AuGaO2 [R-3m, rhombohedral] was studied in r2SCAN+rVV10, where its bulk modulus equals 185 GPa.

Within r2SCAN, CoCrO3 [R-3, rhombohedral] is found to have a largest atomic moment of 2.29 μB, a magnetisation of 0.00 T and a lead of parallel spins over the best other order of -75 meV per magnetic atom.

Within Boltzmann equation in r2SCAN+U, BeMnO2 [I-42d, tetragonal] (temperature: 300, grain: 20) is found to have a mean width of the phonons, as a share of their frequency, at 300 K by the Boltzmann equation in r2SCAN+U of 0.87 % and a share of the lattice thermal conductivity that is tunnelling between modes at 300 K by the Boltzmann equation in r2SCAN+U of 1.44 %.

Within r2SCAN, the Si2C(101) surface [P43212, tetragonal] is found to have a surface energy of 1.50 J/m².

BaCu2 [P6/mmm] was studied in r2SCAN+rVV10, where its volume equals 24.0 Å³ per atom.

Within HSE06, VCr3Si [R3m] is found to have a calculated band gap of 1.04 eV.

Within r2SCAN, the Mg3ZnO4(110) surface [Pm-3m, cubic] is found to have a surface energy of 1.61 J/m².

Within r2SCAN, Sn3W2O9 [P-1] is found to have a volume of 19.8 Å³ per atom.